Computed values

Within LAK on r2SCAN geometries, an O atom (bonded to 1 In, 1 Ga and 1 Zn; 3.25 Å from the defect) at two interstitial H from a split H2 (charge 0; as one H on metal and a hydroxyl; the metals nearest to either H are Zn at 1.7 Å, Zn at 1.8 Å, In at 2.7 Å, Zn at 2.7 Å and Zn at 2.7 Å) in a-In–Ga–Zn–O with cation ratio In:Ga:Zn = 5:1:6 (remark: such values missed their lab check; a learned potential made the glass) is found to have a ¹⁷O C_Q of 4.59 MHz.
Within binary-encounter-Bethe (BEB) theory on G0W0 levels//ωB97X-D3(BJ), gaseous Al(MeCp) (name: (methylcyclopentadienyl)aluminium) (remark: this method missed its lab check) is found to have a maximum total ionisation cross section by electron impact of 18.6 Å².
The complex formed by substitutional Ti on the Ga site and substitutional Li on the Ga site in beta-Ga2O3 (charge 0, spin 1/2, on the Ga site with 4 O at a mean 1.84 Å and the Ga site with 6 O at a mean 2.00 Å, about C1 symmetry, nucleus: Ga with 4 O at 1.82 to 1.89 Å, 1.89 Å from the atom with the most spin) was studied in DD-PBE0 on HSE06 geometries (remark: the isotropic part lacks core polarization), where its gallium-69 contact hyperfine constant equals -81.5 MHz and its b(⁶⁹Ga) (axial hf term, A∥ = a + 2b) equals 1.36 MHz.
A Cl atom (bonded to 2 In of the surface) of reacted SiMe3Cl (split into C3H9FSi (with F from the slab, with no bond to the surface) and Cl (on In)) on fluorinated bixbyite In2O3(111), with 3.4 bridging F per nm² (coverage 0.56 per nm²) was studied in r2SCAN ΔSCF on r2SCAN+rVV10 geometries (remark: not checked against measurements; other products may be lower), where its Cl 2p3/2 XPS chemical shift from Cl bound to Si in gas-phase chlorotrimethylsilane (TMSCl) equals -1.24 eV, its initial-state part of the Cl 2p3/2 shift (relative to Cl bonded to Si in gaseous SiMe3Cl) equals 0.61 eV and its final-state (screening) part of the Cl 2p3/2 shift (relative to Cl bonded to Si in gaseous SiMe3Cl) equals -1.85 eV.
Within rev-vdW-DF2, the band of the bend of CH bonded to two C and Hf (the 4th highest in wavenumber of 4 such; 4 modes per cell) at the reacting site after the step O-H* + Hf(MeCp)2Me(OMe) → O-Hf(MeCp)2Me* + MeOH on OH-terminated α-cristobalite SiO2(101) with 4.9 single Si-OH groups per nm² (1.6 nm² cell) (remark: not checked against measurements; the product may have lower forms) is found to have a per-cell infrared absorption intensity for light polarized normal to the surface of 30 km/mol.
Within r2SCAN-D4/SMD//B3LYP-D4, the aqueous reaction HF + Si(NH2)3(NHSiF3) → SiF4 + Si(NH2)4 (undissociated molecules at 1 mol/L in pure water, no explicit solvent) (remark: checked against only a few measurements; the continuum hydrates HF too weakly) is found to have a reaction free energy at 25 °C of -36.3 kJ/mol.
The reaction Si-O + CH3OH → Si-OCH3 + H-O of one molecule with one Si-O bond in non-crystalline SiO2 with 1 mol of OH per 6 mol of Si (simulation cell Si36O75H6) (at one 1.61 Å bond picked for a low product, with the attacked Si bonded to 4 O, and the leaving O to 2 Si at an angle of 141° to the bond, at the transition state) was studied in r2SCAN+rVV10 (remark: the glass is a bond-switching model), where its imaginary vibrational frequency with the remaining glass atoms frozen equals 836 cm⁻¹, its distance between the attacked Si and the leaving O equals 2.02 Å, its separation between the Si under attack and the incoming molecule's O equals 1.74 Å, its separation of the migrating hydrogen from the molecule-derived oxygen equals 1.17 Å and its O···H distance (leaving atom to transferred atom) equals 1.26 Å.
the reaction CHCHCHCHC* → CHCHC* + C2H2* on Si/Ti-terminated C54-TiSi2(131) (axes a < b < c) was studied in RPBE//rev-vdW-DF2 (remark: not checked against measurements), where its surface reaction energy ΔE, each adsorbate in its own cell equals -0.13 eV.
Within DFT (r2SCAN), hexagonal HfB2 [P6/mmm, #191] (AlB2-type structure, in tension along [10-10], other stresses relaxed) is found to have a min. phonon freq. (10% tensile strain, small-supercell q-points, excl. Γ acoustic modes, imaginary if < 0) of 3.90 THz.
Within DD-r2SCAN, the complex formed by a Si-site vacancy and substitutional Al on the Si site in 4H-SiC (on the hexagonal site of Si and the quasi-cubic site of Si, net spin 2 μB at charge -1 and 3 μB at charge -2) (remark: the same atoms are lower as another defect; the spin is unsure; may be a broken-symmetry spin state; the pair isn't bound at some charges; such values missed their lab check) is found to have a lattice relaxation energy in charge state -1, starting from the relaxed structure of charge state -2 of 0.24 eV, a Huang–Rhys factor in charge state -1, starting from the geometry of charge state -2 of 3.5, an energy of the effective phonon mode at charge -1, 1D configuration coordinate for the -1/-2 transition of 55 meV, a lattice relaxation energy in charge state -2, starting from the relaxed structure of charge state -1 of 0.24 eV, a Huang–Rhys factor in charge state -2, starting from the geometry of charge state -1 of 3.5 and an energy of the effective phonon mode at charge -2, 1D configuration coordinate for the -1/-2 transition of 55 meV.
Within DFT (r2SCAN), the complex formed by an O-site vacancy and substitutional P on the Si site in zircon-type HfSiO4 (charge -3, atom: Hf with 7 O at 2.15 to 2.44 Å and 1 P at 2.42 Å, 2.4 Å from the defect) is found to have a ground-state partial charge on hafnium from Bader analysis of 2.44 e and a shift in the QTAIM atomic charge of Hf from its value in the defect-free crystal of -0.30 e.
Pca2₁ Hf0.5Zr0.5O2 with La on 6.25% and W on 3.12% of the cation sites (stress-free, one quasi-random Zr15Hf14La2WO64 cell, uniform polarization reversal with the polar and spacer layers swapping roles) was studied in DFT (LDA) (remark: not checked against measurements), where its activation barrier for ferroelectric switching equals 35.5 meV per formula unit, its energy of the switched state referenced to the as-built state, dopants staying on the same sites equals 1.4 meV per formula unit and its Psp (half the switching charge along c) equals 54.2 μC/cm².
The reaction N-H* + Ge(NMe2)4 → N-Ge(NMe2)3* + HNMe2 (first ligand exchange) on β-Si3N4(0001) surface with 6.0 NH2/nm² and 6.0 NH/nm² (1.50 nm² cell) was studied in r2SCAN+rVV10, where its ε_HOMO of the starting slab relative to the vacuum level equals -4.24 eV, its E_LUMO of the slab vs. vacuum (before the step) equals -0.54 eV and its μz(TS) − μz(initial surface) per cell with z pointing out of the surface equals -0.03 e Å.
Within DD-PBE0 on HSE06 geometries, the complex formed by a N antisite on the O site and substitutional C on the N site in orthorhombic Si2N2O [Cmc21, #36] (charge +1, spin 1/2, about C1 symmetry, nucleus: Si with 4 N at 1.69 to 1.87 Å, 1.87 Å from the atom with the most spin) (remark: the isotropic part lacks core polarization) is found to have a Fermi-contact hyperfine coupling a for silicon-29 of 15.7 MHz and an anisotropic HF interaction constant b for ²⁹Si (defined by A∥ = a + 2b) of -0.66 MHz.
A Cl atom (in Cl3Ti; bonded to Ti) of the adsorbed product of the step TiCl4 → TiCl3* + Cl* on pristine W(110) (coverage 0.88 per nm²) was studied in RPBE ΔSCF on r2SCAN+rVV10 geometries (remark: its lab check passed, but had no case like this; the product may have lower forms), where its Cl 2p3/2 BE (vs. EF, one-point calibration to experiment) equals 198.35 eV.
Within ωB97M-V/SMD//B3LYP-D4, the aqueous cleavage of the Si-O bond of Si(OH)2-O in the ring Si(OH)2O(Si(OH)2O)3 (a cluster model of SiO2) by water (helped by H3PO4) (3 further explicit waters, etchant at 1 mol/L, associative path) (remark: this method missed its lab check) is found to have a ΔGPC relative to isolated reactants (T = 25 °C) of 15.7 kJ/mol.